Calculated properties

crystal	space group	case	theory	energy of formation [eV]
In5GaP4Sb2	P3m1	neutral Sb-on-In antisite (site 3 of 5), 36-atom cell, from the pure elements	DFT-r2SCAN	1.75